First-principles data

r2SCAN meta-GGA gives SrCaSn2Te2S2 in P2/m (remark: doubtful: the cell and its end members may not have kept one structure) an E_mix (ref. SrCaSn2Te4 and SrCaSn2S4, both P2/m) of 115.6 meV atom⁻¹.